crystal, case, method, remark, result
AlN(10-10) facet whose top Al atoms each carry one NH2 and whose top N atoms each carry one H, "etch step *Al + *NH + HF(g) + HF(g) → *Al-F + *NH-H + HF(g) (HF splitting its H-F bond over Al and NH, with a second HF as the proton's relay), supercell cross-section 0.93 nm²", rev-vdW-DF2//r2SCAN+rVV10, not checked against measurements; a higher saddle may lie on the way; other bonds change too; the saddle covers only a later part of the step; the saddle covers only part of the step, reverse barrier height measured from the adsorbed product state 0.04 eV
hydrogen-passivated Si0.5Ge0.5(100)-2×1 surface with a single H bonded to every dimer atom, "etch step (*Si)GeF3 + HF(g) → *SiH + GeF4(g) (HF breaking the last Ge-Si back bond; once the site has reacted with 2 HF), Ge site with initial Ge-F bond lengths of 1.73, 1.75 and 1.75 Å and Ge-Si of 2.39 Å, cleavage of the 2.39 Å bond, 1.22 nm² surface cell", HSE06-D3(BJ)//r2SCAN+rVV10 with a ωB97M-V cluster correction, r2SCAN+rVV10 missed its lab check on barriers; may include the relief of strain in an etched pit; one random arrangement of the alloy, reverse barrier height measured from the adsorbed product state 2.15 eV
(2×1)-reconstructed Si(001) slab with the remaining surface sites capped by H atoms, "reaction Ge2H5* + H* → GeH2* + GeH4(g) (elimination from an adsorbed fragment; the group's GeH3 leaves with the other site's H, and its Ge atom bonds to that site) at the two atoms of one dimer (Si-Ge2H5 and Si-H), slab area 2.36 nm² per cell", HSE06-D3(BJ)//r2SCAN+rVV10 with a CCSD(T) cluster correction, not checked against measurements; a higher saddle may lie on the way; other bonds change too; the saddle covers only part of the step, "E_b,rev (largest rise from a minimum to a transition state) 1.41 eV"
clean rutile GeO2(110) surface, "etch step *GeBr2 + HBr(g) → *GeBr2-Br + H (on 1 O) (HBr splitting its H-Br bond; once the site has reacted with 2 HBr), supercell cross-section 1.07 nm²", HSE06-D3(BJ)//r2SCAN+rVV10, not checked against measurements; other bonds change too; sensitive to the slab's thickness; the product isn't quite the equation's, "backward activation energy E_a,b 0.43 eV"
bare Ru(0001) surface, "reaction CoCp2 → Co(C5H5)* + C5H5* (dissociative adsorption), periodic surface cell, 1.01 nm²", rev-vdW-DF2//r2SCAN+rVV10, r2SCAN+rVV10 missed its lab check on barriers; a lower path may exist; its electronic state is in doubt; the saddle may be that of another motion, ΔE‡_rev 2.90 eV
Si dangling bond backed by two O and one Si near the SiO2/Si(111) interface, "1.4 Å into the amorphous SiO2 from interface 1, total charge 0, reaction: Si• + HCl → Si-Cl + H", RPBE, "one path at one site in one model; the released atom ends up bonded, not free; more than one step, with one saddle converged; not checked against measurements", energy of the transition state relative to the final state 1.32 eV
uncovered (10-10) face of ZnO in the wurtzite structure, "reaction Sn(NMe2)4 → Sn(NMe2)3* + NMe2* (dissociative adsorption), periodic surface cell, 1.34 nm²", RPBE//r2SCAN+rVV10, "r2SCAN+rVV10 missed its lab check on barriers; a lower path may exist; charge probably enters the slab's conduction band, so it's sensitive to the k-mesh and method; crowded by its periodic images; the saddle may be that of another motion", ΔE‡_rev 0.71 eV
bare Al(111) surface, "reaction RuO4 → RuO3* + O* (dissociative adsorption), periodic surface cell, 1.10 nm²", RPBE//r2SCAN+rVV10, r2SCAN+rVV10 missed its lab check on barriers; a higher saddle may lie on the way; a lower path may exist; other bonds change too; the saddle covers only a later part of the step; the saddle covers only part of the step, ΔE‡_rev 1.50 eV
SiO2(0001) (α-quartz) with a surface hydroxyl density of 9.7 nm⁻² in the form of geminal silanols, "etch step (*O)2Si(OH)2 + HCl(g) + H2O(g) → (*O)2SiCl(OH) + H2O(g) + H2O(g) (HCl replacing OH, with H2O as the proton's relay), 1.44 nm^2 surface supercell", rev-vdW-DF2//r2SCAN+rVV10, r2SCAN+rVV10 missed its lab check on barriers; a higher saddle may lie on the way; the saddle covers only a later part of the step; the saddle covers only part of the step, "E_a,rev (from the adsorbed products) 0.51 eV"
an O vacancy near the interface of Al2SiO5 on GaN(0001), "0.8 Å into the amorphous Al2SiO5 from interface 1, the Ga face, (0001), of GaN against Al2SiO5, total charge 0, reaction: the O vacancy + H2 → 2 H on its cations", DFT-r2SCAN, one path at one site in one model; not checked against measurements, energy of the transition state relative to the final state 1.18 eV
clean monoclinic ZrO2(-111) surface, "ligand transfer O* + SiF4 → O-SiF3* + F*, which hands F to a top Zr atom (originally bonded to 6 O), 1.33 nm^2 surface supercell", rev-vdW-DF2//r2SCAN+rVV10, not checked against measurements; a higher saddle may lie on the way; the saddle covers only a later part of the step; the saddle covers only part of the step, activation barrier in the reverse direction 0.26 eV
Mo(110) with a 0.5 ML p(2×1) O overlayer in threefold hollow sites, "reaction TiCl4 → TiCl3* + Cl* (dissociative adsorption), periodic surface cell, 1.12 nm²", rev-vdW-DF2//r2SCAN+rVV10, r2SCAN+rVV10 missed its lab check on barriers; a higher saddle may lie on the way; the saddle covers only a later part of the step; the saddle covers only part of the step, ΔE‡_rev 0.40 eV
Ti(0001) with 3.4 I/nm² on the terrace, "etch step *TiI + *I → TiI2(g) (the Ti is an adatom, and takes I from the terrace), 1.19 nm^2 surface supercell", r2SCAN+rVV10, not checked against measurements; r2SCAN+rVV10's magnetism here may be an artefact; the product is barely a minimum; the saddle may be that of another motion, "E_a,rev (from the adsorbed products) 0.02 eV"
bare IrO2(110), "etch step *OH + *OH → *O + H2O(g) (H2O forming from OH and a neighbouring OH; once the site has reacted with 2 HCl), 1.20 nm² cell", RPBE//r2SCAN+rVV10, not checked against measurements; its electronic state is in doubt; the initial surface may have a lower form, "E_a,rev (from the adsorbed products) 0.99 eV"
Ge(001)-(2×1) with no spectator adsorbates around the reaction site, "reaction CH3* → CH2* + H* (decomposition of an adsorbed fragment; the group's H moves to a surface Ge atom that is three or more bonds from its site) at the two atoms of one dimer (Ge-CH3 and Ge-H), periodic surface cell, 2.56 nm²", r2SCAN+rVV10, "this method missed its lab check on barriers; a lower path may exist; may be too high, as neighbouring dimers tilt alike at a saddle; other bonds change too", ΔE‡_rev 2.01 eV
oxygen vacancy near the interface of germanium (001) with Al2O3, "6.0 Å into the amorphous Al2O3 from interface 1, the upper (001) face of Ge against Al2O3, total charge +1, reaction: H in the O vacancy → the vacancy + H on a nearby anion", HISS, "one path at one site in one model; a route with other bond changes is lower; an end point may not be fully relaxed; more than one step, with one saddle converged; the path dips below its end; not checked against measurements", energy of the transition state relative to the final state 0.53 eV
bare amorphous HfO2, "reaction Hf(NMe2)4 → Hf(NMe2)3* + NMe2* (dissociative adsorption), 1.19 nm² cell", rev-vdW-DF2//r2SCAN+rVV10, r2SCAN+rVV10 missed its lab check on barriers; a higher saddle may lie on the way; one patch of a glass that a learned potential made; the saddle covers only a later part of the step; the saddle covers only part of the step; the saddle may be that of another motion, barrier ΔE‡ to the back reaction 0.08 eV
pristine Al-Sn bond near the interface of non-crystalline Al2O3 on SnO(001), "0.7 Å into the SnO from interface 1, total charge 0, reaction: Al-Sn + HF → Al-F + H-Sn", RPBE, "one path at one site in one model; may include a change elsewhere in the stack; more than one step, with one saddle converged; the end differs between HSE06 and r2SCAN; not checked against measurements", energy of the transition state relative to the final state 1.60 eV
a Ge dangling bond (backed by two Si and one Ge) near the interface of SiO2 on relaxed Si0.5Ge0.5(001), "0.5 Å into the Si0.5Ge0.5 from interface 2, total charge 0, reaction: Ge-H → bare Ge + H in a nearby bond", DFT-r2SCAN, "one path at one site in one model; the climb out of an intermediate well exceeds this barrier; more than one step, with one saddle converged; the products have a lower arrangement; the same calculation in HSE06 missed its lab check", energy of the transition state relative to the final state 0.31 eV
bare NiO(100), "etch step SOCl2(g) → Cl (on 1 Ni) + SOCl (on 2 Ni and 1 O), with the surface's Ni-O parted (SOCl2 breaking its S-Cl bond), 1.38 nm² cell", HSE06-D3(BJ)//r2SCAN+rVV10, not checked against measurements; no Hubbard U; the path starts from an adduct; the saddle covers only a later part of the step; the saddle covers only part of the step; the saddle may be that of another motion, activation barrier in the reverse direction 0.21 eV
clean InAs(001)-β2(2×4), "reaction Si2H6(g) → SiH3* + SiH3* (dissociative adsorption; SiH3 goes to the In atom and SiH3 to the As atom) at a threefold atom at the trench's edge and the dimer atom that it bears (bare In and bare As), periodic surface cell, 2.96 nm²", HSE06-D3(BJ)//r2SCAN+rVV10, r2SCAN+rVV10 missed its lab check on barriers; the path's product lies well above the lowest, ΔE‡_rev 0.87 eV
GaAs(110) with OH singly bound to each top Ga and H singly bound to each top As, "etch step *Ga + *OH + HCl(g) → *Ga-Cl + H2O(g) (HCl turning OH into H2O), 1.35 nm^2 surface supercell", HSE06-D3(BJ)//r2SCAN+rVV10, "not checked against measurements; a higher saddle may lie on the way; the saddle covers only a later part of the step; the saddle covers only part of the step; the surface is metastable, as it has a lower form", "E_a,rev (from the adsorbed products) 0.61 eV"
an O vacancy near the interface of HfO2/SiO2 on Si0.75Ge0.25(001) strained to Si, "2.6 Å into the amorphous SiO2 from interface 1, the upper (001) face of Si0.75Ge0.25 against SiO2, total charge 0, reaction: among the atoms of Si-Si + HF, a step that breaks F-H and forms Hf-O, O-Hf, Si-H and Si-F", HISS, one path at one site in one model; a more direct path may be much lower; not checked against measurements, energy of the transition state relative to the final state 4.92 eV
oxygen vacancy near the interface of germanium (001) with GeO2, "2.1 Å into the amorphous GeO2 from interface 1, total charge +1, reaction: Ge-H-Ge → Ge-Ge + H on a nearby anion", DFT-HSE06, one path at one site in one model; the products have a lower arrangement; not checked against measurements, "energy of the transition state relative to the final state 2.49 eV; reaction energy, ΔE -1.14 eV"
clean bixbyite In2O3(111) surface, "etch step *OH + *OH → *O + H2O(g) (H2O forming from OH and a neighbouring OH; once the site has reacted with 2 HF), supercell cross-section 1.78 nm²", r2SCAN+rVV10, not checked against measurements; the initial surface may have a lower form; the product is barely a minimum, reverse barrier height measured from the adsorbed product state 0.01 eV
bare Pt(111), "reaction MoO2Cl2 → MoO2Cl* + Cl* (dissociative adsorption), 1.07 nm² cell", RPBE//r2SCAN+rVV10, r2SCAN+rVV10 missed its lab check on barriers; a higher saddle may lie on the way; a lower path may exist; its electronic state is in doubt; the saddle covers only a later part of the step; the saddle covers only part of the step; the saddle may be that of another motion, ΔE‡_rev 0.00 eV
"chlorinated rutile TiO2(110), with 2.6 terminal Cl and 2.6 bridging Cl per nm²", "etch step *TiCl2 + HF(g) → *TiCl2-F + H (on 1 O), where F is shared with Ti (HF splitting its H-F bond), at a site where one Ti atom starts bonded to O at 1.83, O at 1.84, O at 1.96, O at 2.01, Cl at 2.47, Cl at 2.50 Å, 1.15 nm² cell", r2SCAN+rVV10, not checked against measurements; a higher saddle may lie on the way; includes the strain of a crowded layer; other bonds change too; sensitive to the slab's thickness; the product isn't quite the equation's; the saddle covers only a later part of the step; the saddle covers only part of the step, activation barrier in the reverse direction 1.22 eV
an O vacancy near the interface of HfO2 on Ga-terminated GaAs(001), "0.1 Å into the GaAs from interface 1, the upper cation-terminated (001) face of GaAs against HfO2, total charge 0, reaction: the O vacancy + H2 → 2 H on its cations", DFT-HSE06, one path at one site in one model; the products have a lower arrangement; not checked against measurements, "energy of the transition state relative to the final state 1.18 eV; reaction energy, ΔE 0.33 eV"
(0001) surface of β-Si3N4 terminated by OH (6.0 nm⁻²) and NH (6.0 nm⁻²), "etch step (*N)2(*NH)Si(OH) + HF(g) + NH3(g) → (*N)2SiF(OH)···*NH2 + NH3(g) (HF adding across the Si-N back bond (to *NH), with NH3 as the proton's relay), supercell cross-section 1.50 nm²", RPBE//r2SCAN+rVV10, "r2SCAN+rVV10 missed its lab check on barriers; a higher saddle may lie on the way; a lower path may exist; the saddle covers only a later part of the step; the saddle covers only part of the step; the surface is metastable, as it has a lower form", reverse barrier height (from an intermediate state) 0.94 eV
GaN(10-10) facet whose top Ga atoms each carry one NH2 and whose top N atoms each carry one H, "etch step *Ga + *NH2 + HF(g) → *Ga-F + NH3(g) (HF turning NH2 into NH3; once the site has reacted with 1 HF), supercell cross-section 0.99 nm²", rev-vdW-DF2//r2SCAN+rVV10, not checked against measurements; a barrierless path may exist; a higher saddle may lie on the way; a lower path may exist; the saddle covers only a later part of the step; the saddle covers only part of the step; the saddle may be that of another motion, reverse barrier height measured from the adsorbed product state 1.20 eV
"bare cubic TaN(100), distorted", "reaction BH3 → BH2* + H* (dissociative adsorption), periodic surface cell, 1.54 nm²", RPBE//r2SCAN+rVV10, r2SCAN+rVV10 missed its lab check on barriers; a structure isn't fully relaxed; its electronic state is in doubt; the ideal slab's distortion is peculiar to this cell, ΔE‡_rev 0.03 eV
"fluorinated (010) surface of β-Ga2O3, with terminal and bridging F at 2.9 and 8.7 nm⁻² respectively", "etch step *GaF2 + *O + HF(g) + H2O(g) → *GaF2-F + *O-H + H2O(g) (HF splitting its H-F bond over GaF2 and O, with H2O as the proton's relay), at a site with one Ga that starts bonded to F at 1.75, F at 1.99, O at 1.87, O at 1.87 and O at 2.05 Å, 1.37 nm² cell", rev-vdW-DF2//r2SCAN+rVV10, "not checked against measurements; a barrierless path may exist; a higher saddle may lie on the way; the product is barely a minimum; the surface is metastable, as it has a lower form", reverse barrier height measured from the adsorbed product state -0.01 eV